[HSE06 on r²SCAN geometries] amorphous InGaZnO4 with a low mass density of 4.75 g cm⁻³, Zn atom (bonded to 4 O at 1.86 to 2.08 Å), undefected host, quenched structure no. 6 (remark: such values missed their lab check; a learned potential made the glass): QCC C_Q for Zn-67 = -25.3 MHz